Relaxed structures from a DFT study of the aqueous equilibrium [WO2(C2O4)(OH)2]²⁻ + C2H2O4 ⇌ [WO2(C2HO4)(C2O4)(OH)]²⁻ + H2O; ligand, in any protonation state: oxalate

They can include metastable forms and fragments. Learned potentials proposed many of the starting structures.

A dissolved species (4 C, 10 O and 1 W atoms, charge -2, singlet), relaxed in B3LYP-D4 in a continuum of water:
15
pbc="F F F"
W 1.262 -0.041 0.095
O -0.556 -0.27 1.297
C -1.048 0.768 1.87
O -2.054 0.824 2.568
C -0.198 2.043 1.594
O 0.828 1.804 0.812
O -0.468 3.132 2.06
O 0.826 -1.858 -0.684
C -0.085 -2.036 -1.612
O -0.355 -3.109 -2.112
C -0.794 -0.709 -2.014
O -0.332 0.299 -1.367
O -1.679 -0.703 -2.862
O 2.438 0.579 -1.02
O 2.214 -0.724 1.375

A dissolved species (4 C, 2 H, 11 O and 1 W atoms, charge -2, singlet), relaxed in B3LYP-D4 in a continuum of water:
18
pbc="F F F"
W -0.077 1.857 -0.553
O -3.08 -0.978 -1.463
C -2.128 -0.208 -1.396
O -1.859 0.599 -0.433
C -1.087 -0.118 -2.551
O -0.146 0.745 -2.31
O -1.178 -0.793 -3.563
O 1.785 -2.537 2.522
C 1.498 -2.115 1.301
O 1.628 -2.811 0.32
C 0.98 -0.648 1.255
O 0.715 -0.197 0.111
O 0.877 -0.066 2.353
O -0.97 3.237 -1.109
O 1.592 2.271 -0.858
O -0.287 2.129 1.321
H 1.599 -1.807 3.152
H 0.136 1.442 1.9

A dissolved species (4 C, 10 O and 1 W atoms, charge -2, singlet), relaxed in B3LYP-D4 in a continuum of water:
15
pbc="F F F"
W 1.253 0.139 -0.226
O -0.638 1.247 -0.301
C -1.331 1.2 -1.38
O -2.411 1.74 -1.593
C -0.638 0.347 -2.484
O 0.499 -0.17 -2.079
O -1.108 0.188 -3.592
O 1.136 0.355 1.783
C 0.348 -0.378 2.536
O 0.266 -0.278 3.743
C -0.482 -1.403 1.709
O -0.213 -1.34 0.455
O -1.276 -2.156 2.26
O 2.451 -1.105 -0.406
O 2.145 1.614 -0.425

A dissolved species (4 C, 2 H, 11 O and 1 W atoms, charge -2, singlet), relaxed in B3LYP-D4 in a continuum of water:
18
pbc="F F F"
W -0.947 -1.303 -0.041
O -1.952 0.288 -1.1
C -2.14 1.424 -0.522
O -2.687 2.407 -1.006
C -1.588 1.44 0.932
O -1.038 0.308 1.266
O -1.679 2.417 1.655
O 0.78 -0.126 -0.822
C 1.632 0.734 -0.423
O 1.671 1.923 -0.737
C 2.766 0.208 0.519
O 3.802 0.834 0.646
O 2.569 -0.929 1.15
O -0.727 -2.17 -1.732
O -2.433 -2.062 0.407
O 0.234 -2.075 1.018
H 1.658 -1.35 1.024
H 0.081 -1.969 -2.233

A dissolved species (4 C, 2 H, 11 O and 1 W atoms, charge -2, singlet), relaxed in B3LYP-D4 in a continuum of water:
18
pbc="F F F"
W 0.604 -1.467 -1.106
O 1.106 2.601 -2.153
C 0.778 1.433 -1.97
O 1.417 0.554 -1.284
C -0.527 0.86 -2.595
O -0.722 -0.388 -2.29
O -1.263 1.534 -3.297
O -1.183 0.974 3.696
C -1.406 0.844 2.398
O -2.321 1.398 1.832
C -0.381 -0.081 1.68
O -0.565 -0.243 0.446
O 0.518 -0.566 2.394
O 1.602 -2.089 -2.383
O -0.596 -2.71 -0.853
O 1.826 -1.703 0.337
H -0.392 0.441 3.928
H 1.504 -1.393 1.222

A dissolved species (4 C, 2 H, 11 O and 1 W atoms, charge -2, singlet), relaxed in B3LYP-D4 in a continuum of water:
18
pbc="F F F"
W 0.118 -0.423 1.897
O 0.47 -3.77 -0.546
C 0.606 -2.706 0.036
O -0.205 -2.24 0.939
C 1.808 -1.756 -0.238
O 1.771 -0.7 0.493
O 2.664 -2.044 -1.068
O -1.458 2.603 -2.643
C -1.421 1.392 -2.108
O -1.837 0.411 -2.681
C -0.793 1.36 -0.685
O -0.74 0.229 -0.136
O -0.401 2.453 -0.231
O 0.669 1.397 1.993
O 1.024 -1.028 3.248
O -1.533 -0.4 2.462
H -1.065 3.235 -2.002
H 0.324 1.987 1.273

A dissolved species with 12 outer waters (4 C, 24 H, 22 O and 1 W atoms, charge -2, singlet), relaxed in B3LYP-D4 in a continuum of water:
51
pbc="F F F"
W 0.719 0.135 -1.545
O -0.798 1.684 -1.875
C -1.444 1.689 -2.982
O -2.319 2.476 -3.327
C -0.986 0.536 -3.918
O -0.048 -0.206 -3.383
O -1.456 0.357 -5.025
O 0.553 0.71 0.368
C -0.447 0.38 1.146
O -0.62 0.828 2.262
C -1.415 -0.616 0.455
O -1.106 -0.828 -0.764
O -2.364 -1.107 1.072
O 1.54 -1.392 -1.467
O 1.987 1.279 -1.851
O 2.716 -4.222 1.552
H 3.464 -4.211 2.168
H 2.199 -3.398 1.763
O 0.141 -1.783 4.452
H 0.43 -0.975 4.903
H -0.822 -1.642 4.272
O -3.95 -3.003 -0.25
H -4.637 -3.237 0.391
H -3.399 -2.334 0.213
O -0.347 -1.843 -6.456
H -0.745 -1.084 -5.983
H -0.811 -1.871 -7.306
O -0.47 4.065 -0.412
H -0.457 3.21 -0.888
H -1.382 4.381 -0.593
O 0.791 3.44 1.95
H 0.369 2.609 2.238
H 0.267 3.712 1.158
O 3.366 -0.087 1.661
H 3.926 -0.016 2.447
H 3.254 0.841 1.338
O 1.323 -1.949 1.951
H 0.925 -1.854 2.847
H 1.986 -1.225 1.872
O -3.046 4.486 -1.469
H -2.841 3.772 -2.114
H -3.769 4.132 -0.93
O 3.063 2.472 0.645
H 2.738 2.215 -0.237
H 2.268 2.834 1.107
O -2.518 -1.485 3.816
H -2.91 -0.707 4.241
H -2.48 -1.258 2.859
O 3.479 -3.437 -1.033
H 2.831 -2.728 -1.212
H 3.251 -3.745 -0.126

A dissolved species with 12 outer waters (4 C, 24 H, 22 O and 1 W atoms, charge -2, singlet), relaxed in B3LYP-D4 in a continuum of water:
51
pbc="F F F"
W 0.296 -0.153 0.437
O -1.398 1.068 -0.096
C -1.589 1.373 -1.327
O -2.508 2.042 -1.789
C -0.478 0.791 -2.242
O 0.398 0.095 -1.564
O -0.434 0.965 -3.444
O -0.557 -0.489 2.228
C -1.496 -1.395 2.408
O -1.982 -1.674 3.482
C -1.904 -2.083 1.075
O -1.219 -1.634 0.082
O -2.767 -2.948 1.045
O 1.548 -1.374 0.367
O 1.133 1.259 1.027
O 1.388 -1.167 -4.312
H 2.033 -1.215 -3.569
H 0.866 -0.362 -4.13
O 3.694 1.136 2.215
H 2.819 1.268 1.796
H 3.967 0.242 1.905
O -4.169 2.788 0.387
H -3.536 3.285 0.96
H -3.648 2.578 -0.417
O 3.109 0.919 4.899
H 3.344 1.004 3.943
H 3.838 1.348 5.37
O -0.441 -2.98 -3.206
H -0.004 -3.272 -2.374
H 0.208 -2.374 -3.631
O -2.345 4.083 2.014
H -2.516 5.032 2.103
H -1.459 4.024 1.578
O 0.835 -3.844 -0.862
H 1.103 -3.025 -0.398
H 1.669 -4.279 -1.095
O -2.764 -1.519 -2.907
H -2.642 -0.748 -3.479
H -1.918 -2.023 -2.987
O 0.086 3.852 0.752
H 0.755 4.45 1.118
H 0.456 2.953 0.88
O 3.153 -1.421 -2.148
H 3.547 -2.307 -2.156
H 2.608 -1.405 -1.34
O 4.188 -1.452 1.294
H 4.761 -1.467 0.511
H 3.278 -1.514 0.934
O -4.133 0.266 1.533
H -4.197 1.173 1.147
H -4.977 0.13 1.987

A dissolved species with 12 outer waters (4 C, 26 H, 23 O and 1 W atoms, charge -2, singlet), relaxed in B3LYP-D4 in a continuum of water:
54
pbc="F F F"
W 0.941 1.644 -0.76
O -2.764 0.17 -2.08
C -1.631 0.618 -1.916
O -1.161 1.127 -0.84
C -0.587 0.591 -3.065
O 0.546 1.124 -2.713
O -0.819 0.099 -4.156
O 0.394 -3.74 0.904
C 0.558 -2.932 -0.128
O 0.6 -3.339 -1.269
C 0.679 -1.434 0.259
O 0.862 -0.635 -0.69
O 0.563 -1.166 1.474
O 0.673 3.352 -0.892
O 2.664 1.458 -1.026
O 0.754 1.476 1.139
H 0.378 -3.201 1.725
H 0.689 0.536 1.463
O -3.503 3.073 0.4
H -2.885 2.743 1.103
H -4.087 3.696 0.856
O 3.822 -2.137 0.077
H 3.718 -1.805 -0.844
H 3.924 -1.318 0.611
O -1.98 4.288 -1.59
H -2.529 3.866 -0.889
H -1.071 4.004 -1.379
O -3.92 -0.775 0.238
H -3.547 -0.396 -0.594
H -4.225 -1.664 0.002
O 3.386 -4.67 1.017
H 3.516 -3.752 0.677
H 2.425 -4.753 1.11
O -2.177 -0.598 2.375
H -1.289 -0.877 2.086
H -2.756 -0.726 1.588
O 3.593 -0.881 -2.418
H 3.266 -0.052 -2.014
H 2.819 -1.247 -2.906
O -5.836 0.75 1.58
H -6.483 0.108 1.907
H -5.181 0.208 1.083
O -1.77 2.137 2.301
H -1.981 1.176 2.392
H -0.883 2.122 1.888
O 4.212 0.428 1.122
H 3.754 0.807 0.344
H 3.791 0.89 1.88
O 1.419 -2.093 -3.683
H 1.023 -2.441 -2.857
H 0.763 -1.469 -4.034
O 2.804 2.022 2.968
H 2.503 1.629 3.801
H 2.028 1.961 2.369

A dissolved species with 12 outer waters (4 C, 26 H, 23 O and 1 W atoms, charge -2, singlet), relaxed in B3LYP-D4 in a continuum of water:
54
pbc="F F F"
W 0.498 2.701 1.065
O -3.165 0.611 0.881
C -2.103 1.207 0.711
O -1.279 1.571 1.621
C -1.626 1.616 -0.709
O -0.496 2.247 -0.691
O -2.264 1.359 -1.721
O 2.736 -2.436 1.607
C 2.181 -1.578 0.775
O 2.048 -1.815 -0.408
C 1.747 -0.246 1.438
O 1.141 0.567 0.691
O 2.062 -0.106 2.634
O -0.301 4.224 1.364
O 1.93 3.145 0.153
O 1.131 2.367 2.812
H 2.765 -2.026 2.5
H 1.553 1.477 2.966
O -2.972 4.506 0.25
H -2.078 4.395 0.628
H -3.503 3.826 0.69
O -0.77 -1.913 1.825
H -0.362 -2.784 2.011
H -1.037 -1.979 0.881
O 0.448 -4.484 2.044
H 0.129 -4.677 1.126
H 1.357 -4.167 1.922
O -0.227 1.281 -3.646
H -1.048 1.443 -3.132
H -0.485 1.305 -4.58
O -1.534 -2.297 -0.835
H -2.454 -1.973 -0.97
H -0.967 -1.837 -1.501
O 4.241 1.496 0.17
H 3.432 2.049 0.147
H 4.696 1.703 -0.659
O -4.111 -1.264 -0.935
H -4.335 -0.873 -1.793
H -3.856 -0.501 -0.37
O -0.457 -4.838 -0.533
H -0.916 -3.978 -0.677
H 0.412 -4.73 -0.983
O -1.957 4.481 3.686
H -1.39 4.376 2.896
H -2.809 4.773 3.327
O 0.311 -1.225 -2.554
H 0.181 -0.329 -2.938
H 0.993 -1.135 -1.863
O 2.161 2.467 -2.663
H 2.029 2.677 -1.719
H 1.305 2.101 -2.967
O 2.08 -4.354 -1.609
H 2.199 -3.488 -1.164
H 2.736 -4.937 -1.199

A dissolved species (2 C, 2 H, 8 O and 1 W atoms, charge -2, singlet), relaxed in B3LYP-D4 in a continuum of water:
13
pbc="F F F"
W -1.244 0.283 -0.677
O -0.623 -0.49 1.283
C 0.442 -0.06 1.856
O 0.855 -0.396 2.965
C 1.217 0.98 0.994
O 0.652 1.214 -0.138
O 2.256 1.496 1.4
O -0.988 0.841 -2.339
O -2.269 1.528 0.035
O -2.303 -1.129 -0.838
O 0.476 -1.364 -1.177
H 1.321 -0.971 -1.45
H 0.209 -1.932 -1.917

A dissolved species with 12 outer waters (2 C, 26 H, 20 O and 1 W atoms, charge -2, singlet), relaxed in B3LYP-D4 in a continuum of water:
49
pbc="F F F"
W -1.072 0.011 -1.05
O 0.579 -0.402 0.425
C 1.498 0.464 0.619
O 2.519 0.293 1.293
C 1.246 1.827 -0.092
O 0.193 1.847 -0.815
O 2.024 2.77 0.081
O -2.035 0.82 -2.264
O -1.879 0.73 0.558
O -1.78 -1.594 -0.891
O 0.388 -0.479 -2.239
H -1.44 1.368 1.183
H 0.988 -1.226 -1.963
O 1.872 -2.637 -1.576
H 2.457 -2.484 -0.798
H 1.13 -3.176 -1.212
O 0.172 -2.586 2.012
H 0.827 -2.697 2.716
H 0.468 -1.803 1.489
O 1.574 1.361 -3.829
H 1.193 0.685 -3.21
H 1.965 2.03 -3.247
O 3.45 -2.264 0.713
H 3.13 -1.395 1.047
H 3.102 -2.913 1.343
O -1.596 0.529 4.472
H -1.839 -0.179 3.82
H -0.82 0.183 4.939
O -0.331 -3.912 -0.408
H -0.931 -3.172 -0.651
H -0.088 -3.682 0.514
O -0.92 2.346 2.481
H 0.008 2.652 2.597
H -1.1 1.757 3.25
O 1.707 3.318 2.825
H 2.026 3.162 1.912
H 2.225 2.71 3.373
O -0.519 4.167 -2.251
H -0.239 3.433 -1.665
H -0.74 3.697 -3.083
O -2.258 -1.249 2.504
H -1.454 -1.803 2.403
H -2.189 -0.595 1.77
O -3.871 -2.472 -2.48
H -3.128 -2.171 -1.908
H -3.974 -3.41 -2.264
O -1.001 2.331 -4.396
H -1.469 1.785 -3.729
H -0.069 2.025 -4.316

A dissolved species with 12 outer waters (2 C, 26 H, 20 O and 1 W atoms, charge -2, singlet), relaxed in B3LYP-D4 in a continuum of water:
49
pbc="F F F"
W -0.918 -0.075 -0.405
O 0.687 -1.308 0.461
C 1.679 -0.782 1.07
O 2.618 -1.404 1.575
C 1.631 0.779 1.132
O 0.604 1.286 0.568
O 2.537 1.412 1.684
O -1.876 1.301 -0.893
O -1.532 -0.2 1.423
O -1.757 -1.493 -1.048
O 0.4 0.076 -1.852
H -2.189 0.485 1.729
H 0.95 -0.725 -2.062
O -4.317 -1.97 -0.175
H -3.405 -1.818 -0.521
H -4.806 -2.353 -0.919
O 4.54 -0.894 3.526
H 4.271 -0.031 3.914
H 3.879 -1.04 2.813
O -5.434 0.329 0.802
H -5.682 0.88 0.044
H -5.035 -0.486 0.405
O -0.678 0.426 -4.32
H -0.342 0.353 -3.389
H -1.616 0.189 -4.261
O 7.012 -0.576 2.374
H 7.626 -1.049 2.955
H 6.125 -0.699 2.795
O -3.409 1.574 2.199
H -3.204 2.375 1.669
H -4.171 1.159 1.725
O -2.619 3.577 0.399
H -3.243 4.141 -0.081
H -2.4 2.832 -0.209
O -0.319 -3.77 -1.624
H -0.902 -3.003 -1.411
H -0.795 -4.263 -2.309
O 0.102 4.021 1.012
H -0.857 4.029 0.815
H 0.352 3.084 0.862
O 1.714 -2.165 -2.653
H 1.052 -2.814 -2.317
H 1.487 -2.053 -3.606
O 0.903 -1.621 -5.273
H 0.346 -2.329 -5.631
H 0.272 -0.905 -5.012
O 3.486 1.584 4.298
H 4.116 2.32 4.336
H 3.118 1.615 3.388

A dissolved species (4 C, 2 H, 11 O and 1 W atoms, charge -2, singlet), relaxed in B3LYP-D4 in a continuum of water:
18
pbc="F F F"
W 0.484 1.552 -1.068
O 1.098 1.99 0.87
C 0.272 2.025 1.872
O 0.578 2.281 3.026
C -1.193 1.708 1.452
O -1.303 1.495 0.19
O -2.097 1.686 2.282
O 0.873 -2.715 1.597
C 0.361 -2.83 0.506
O -0.063 -3.991 0.033
C 0.137 -1.641 -0.472
O 0.543 -0.519 -0.071
O -0.422 -1.915 -1.553
O 0.19 3.179 -1.596
O 2.133 1.236 -1.544
O -0.557 0.643 -2.378
H -0.442 -3.838 -0.861
H -0.592 -0.345 -2.285

A dissolved species (4 C, 2 H, 11 O and 1 W atoms, charge -2, singlet), relaxed in B3LYP-D4 in a continuum of water:
18
pbc="F F F"
W 0.503 1.442 -0.581
O 1.046 1.556 1.44
C 0.166 1.71 2.38
O 0.413 1.778 3.575
C -1.288 1.811 1.831
O -1.334 1.73 0.548
O -2.241 1.96 2.588
O -0.337 -1.686 -2.462
C 0.031 -2.366 -1.523
O 0.334 -3.641 -1.663
C 0.174 -1.85 -0.055
O -0.07 -0.632 0.159
O 0.488 -2.714 0.776
O 0.685 3.134 -0.921
O 2.054 0.75 -0.978
O -0.595 0.986 -2.069
H 0.582 -3.985 -0.775
H -0.612 0.018 -2.271

A dissolved species (4 C, 2 H, 11 O and 1 W atoms, charge -2, singlet), relaxed in B3LYP-D4 in a continuum of water:
18
pbc="F F F"
W -0.92 -0.21 -0.962
O 0.255 0.401 0.778
C 0.299 1.302 1.681
O 0.003 1.162 2.865
C 0.832 2.708 1.237
O 1.057 3.568 2.068
O 1.036 2.919 -0.043
O 0.761 -1.597 -0.969
C 0.681 -2.69 -0.296
O 1.542 -3.557 -0.2
C -0.69 -2.837 0.428
O -0.969 -3.814 1.102
O -1.474 -1.819 0.226
O -1.54 -0.82 -2.461
O -2.234 0.753 -0.349
O 0.305 1.102 -1.741
H 0.78 2.166 -0.669
H 0.275 1.263 -2.697

A dissolved species (4 C, 2 H, 11 O and 1 W atoms, charge -2, singlet), relaxed in B3LYP-D4 in a continuum of water:
18
pbc="F F F"
W -0.815 -0.374 -1
O 0.169 0.474 0.759
C 0.08 1.414 1.616
O -0.19 1.289 2.808
C 0.39 2.863 1.1
O 0.419 3.796 1.881
O 0.626 3.03 -0.18
O 1.008 -1.555 -0.818
C 1.005 -2.611 -0.084
O 1.946 -3.373 0.108
C -0.381 -2.866 0.577
O -0.592 -3.824 1.302
O -1.26 -1.958 0.265
O -1.26 -1.141 -2.488
O -2.268 0.46 -0.529
O 0.298 1.027 -1.793
H 0.29 1.139 -2.757
H 0.535 2.209 -0.766

A dissolved species with 12 outer waters (4 C, 24 H, 22 O and 1 W atoms, charge -2, singlet), relaxed in B3LYP-D4 in a continuum of water:
51
pbc="F F F"
W 0.141 1.466 0.327
O 1.583 0.154 -0.19
C 1.432 -0.743 -1.131
O 2.268 -1.576 -1.425
C 0.055 -0.641 -1.841
O -0.664 0.307 -1.362
O -0.253 -1.415 -2.741
O 0.78 2.623 -1.416
C 0.02 3.563 -1.822
O 0.27 4.366 -2.723
C -1.314 3.639 -1.029
O -2.194 4.435 -1.277
O -1.365 2.747 -0.065
O -0.798 0.54 1.459
O 1.195 2.413 1.328
O -2.448 -1.603 0.753
H -1.892 -0.859 1.07
H -2.917 -1.234 -0.03
O 0.743 -3.144 4.627
H 0.826 -4.109 4.624
H 0.989 -2.862 3.705
O -1.907 -2.324 5.03
H -0.989 -2.634 4.863
H -2.422 -2.604 4.241
O -0.509 -3.568 0.507
H -0.248 -3.756 -0.422
H -1.227 -2.896 0.46
O -3.41 -0.197 -1.444
H -3.628 -0.697 -2.245
H -2.477 0.081 -1.568
O 1.268 -2.267 2.139
H 0.687 -2.742 1.496
H 2.169 -2.285 1.748
O 3.144 4.34 0.316
H 3.079 4.435 -0.66
H 2.466 3.682 0.56
O 0.227 -4.116 -2.151
H 1.168 -4.345 -2.195
H 0.181 -3.193 -2.481
O -3.463 -3.077 2.812
H -3.146 -2.546 2.041
H -3.276 -3.997 2.573
O 3.784 -2.19 0.891
H 4.204 -3.058 0.791
H 3.414 -1.985 0.007
O 3.066 4.715 -2.497
H 2.115 4.628 -2.72
H 3.288 5.633 -2.714
O -1.201 6.546 -3.689
H -0.758 5.764 -3.295
H -2.056 6.589 -3.237

A dissolved species with 12 outer waters (4 C, 24 H, 22 O and 1 W atoms, charge -2, singlet), relaxed in B3LYP-D4 in a continuum of water:
51
pbc="F F F"
W -0.146 -1.329 1.091
O 1.834 -1.609 0.975
C 2.428 -2.095 -0.095
O 3.619 -2.294 -0.188
C 1.414 -2.402 -1.234
O 0.215 -2.093 -0.906
O 1.785 -2.896 -2.294
O 0.162 0.513 -0.042
C -0.861 1.11 -0.525
O -0.885 2.178 -1.132
C -2.173 0.327 -0.247
O -3.278 0.712 -0.59
O -1.964 -0.781 0.407
O -0.74 -2.881 1.602
O -0.046 -0.415 2.576
O -5.176 -1.079 0.875
H -4.57 -1.559 1.484
H -4.593 -0.493 0.36
O -2.413 -0.349 4.133
H -1.541 -0.329 3.688
H -2.215 -0.555 5.059
O -3.528 -2.456 2.701
H -3.178 -1.726 3.262
H -2.734 -2.794 2.252
O 4.04 -1.778 -3.504
H 3.367 -2.312 -3.03
H 4.822 -1.806 -2.931
O 3.727 1.083 1.585
H 2.907 1.417 2.026
H 4.455 1.526 2.044
O -3.913 3.054 -2.018
H -4.864 2.954 -2.173
H -3.653 2.252 -1.516
O 1.302 3.868 -0.836
H 0.53 3.266 -0.944
H 1.201 4.243 0.051
O 0.658 -5.111 0.395
H 0.596 -5.834 1.037
H 0.141 -4.386 0.796
O -2.41 3.119 -4.353
H -3.034 3.231 -5.086
H -2.976 3.095 -3.546
O 1.369 1.988 2.681
H 1.457 2.24 3.612
H 0.817 1.176 2.69
O 3.477 2.146 -0.971
H 2.731 2.783 -0.883
H 3.578 1.749 -0.075
O 2.403 0.51 -2.931
H 3.035 -0.212 -3.122
H 2.82 1.036 -2.209

A dissolved species with 12 outer waters (4 C, 26 H, 23 O and 1 W atoms, charge -2, singlet), relaxed in B3LYP-D4 in a continuum of water:
54
pbc="F F F"
W 1.086 1.104 -1.451
O 1.565 1.857 0.428
C 0.672 2.305 1.25
O 0.904 2.753 2.363
C -0.768 2.224 0.672
O -0.789 1.723 -0.512
O -1.733 2.613 1.322
O 0.404 -2.863 1.711
C -0.479 -2.473 0.95
O -1.737 -2.685 1.175
C -0.081 -1.695 -0.319
O 0.506 -0.596 -0.092
O -0.329 -2.182 -1.439
O 1.196 2.596 -2.329
O 2.695 0.418 -1.565
O 0.079 0.118 -2.733
H -2.441 -2.306 0.463
H -0.106 -0.826 -2.479
O -1.249 3.734 -3.407
H -0.398 3.463 -3.014
H -1.691 2.876 -3.597
O -3.231 0.609 -1.26
H -3.818 1.224 -0.76
H -2.334 0.923 -1.012
O 3.091 -3.529 0.967
H 2.143 -3.322 1.09
H 3.438 -3.506 1.887
O 4.902 2.142 -1.138
H 5.34 1.774 -0.356
H 4.143 1.542 -1.293
O 3.852 -2.975 3.631
H 3.279 -2.179 3.518
H 3.406 -3.511 4.304
O -4.35 2.54 0.366
H -4.91 2.228 1.093
H -3.445 2.6 0.749
O 2.271 -0.804 2.889
H 2.836 -0.664 2.091
H 1.531 -1.336 2.546
O -3.487 -1.928 -0.412
H -3.32 -2.48 -1.214
H -3.395 -0.982 -0.713
O -2.29 1.147 -3.851
H -2.83 0.992 -3.046
H -1.425 0.76 -3.597
O 3.902 -0.859 0.643
H 3.481 -0.455 -0.143
H 3.67 -1.814 0.601
O -2.543 -3.463 -2.481
H -2.595 -4.412 -2.29
H -1.672 -3.177 -2.128
O -0.862 3.705 4.335
H -0.319 3.361 3.594
H -1.767 3.692 3.99

A dissolved species with 12 outer waters (4 C, 26 H, 23 O and 1 W atoms, charge -2, singlet), relaxed in B3LYP-D4 in a continuum of water:
54
pbc="F F F"
W 0.985 -0.39 -1.395
O 1.091 0.638 0.383
C 0.078 1.284 0.887
O 0.111 1.968 1.891
C -1.214 1.089 0.051
O -0.996 0.428 -1.033
O -2.294 1.529 0.427
O -1.226 -3.132 2.188
C -1.458 -3.48 1.05
O -2.3 -4.455 0.767
C -0.807 -2.824 -0.199
O -0.013 -1.876 0.025
O -1.146 -3.294 -1.305
O 1.457 0.921 -2.435
O 2.491 -1.205 -1.011
O 0.183 -1.488 -2.728
H -2.337 -4.567 -0.208
H -0.343 -2.268 -2.403
O 2.717 3.702 0.164
H 3.116 4.585 0.181
H 3.244 3.196 -0.506
O -3.848 3.551 4.308
H -4.761 3.36 4.568
H -3.518 2.706 3.914
O 5.061 -0.134 -0.982
H 4.193 -0.593 -1.007
H 5.586 -0.555 -1.68
O 0.377 3.51 -1.381
H 0.586 2.679 -1.842
H 1.154 3.644 -0.793
O 3.083 -1.399 1.773
H 2.884 -1.37 0.814
H 3.581 -2.222 1.895
O -2.911 1.217 3.212
H -2.085 0.94 3.678
H -2.644 1.378 2.285
O -3.703 -2.4 -2.423
H -3.469 -1.471 -2.654
H -2.886 -2.759 -2.033
O 3.901 2.247 -1.823
H 4.411 1.462 -1.515
H 3.066 1.857 -2.152
O -2.95 0.212 -3.041
H -2.326 0.345 -2.296
H -2.354 0.078 -3.812
O -0.962 -0.306 -4.952
H -0.487 -0.777 -4.23
H -1.188 -0.995 -5.594
O -0.634 0.47 4.601
H -0.87 0.04 5.437
H -0.092 -0.2 4.113
O 0.765 -1.466 3.298
H 1.572 -1.407 2.736
H 0.127 -2.001 2.787
